First-principles data

Q: What does HSE give for Ca6CoNiMn2O12 (No. 155) (remark: not the ground state; doubtful: it includes the strain energy of another functional's geometry)?
A: The energy of mixing from Ca3CoMnO6 and Ca3NiMnO6 in the R-3c structure is 0.228 meV/atom.